Calculated properties

* a-InZnO (In:Zn = 1:2), Zn atom (bonded to 5 O; 3.71 Å from the defect) at interstitial H (charge -1; as a hydroxyl; nearest metals Zn at 2.3 Å, In at 2.4 Å, Zn at 2.5 Å, Zn at 2.6 Å and In at 3.1 Å): LAK on r2SCAN geometries (remark: such values missed their lab check; a learned potential made the glass; it may ionize in a larger cell; metals trap two of the electrons, and in HSE06 such forms are almost never as stable as charge +1; includes a lasting rearrangement of the glass; the sign means little, as η is near 1) quadrupole coupling C_Q of ⁶⁷Zn -23.3 MHz
* amorphous Ga-Zn oxide (Ga:Zn = 1:5), Zn atom (bonded to 4 O; 3.86 Å from the defect) at an O vacancy holding one H (charge +1; as H on metal; the missing O was bonded to 4 Zn; nearest metals Zn at 1.6 Å, Zn at 2.0 Å, Zn at 2.1 Å, Zn at 2.9 Å and Zn at 3.5 Å): LAK on r2SCAN geometries (remark: such values missed their lab check; a learned potential made the glass) quadrupole coupling C_Q of ⁶⁷Zn 20.5 MHz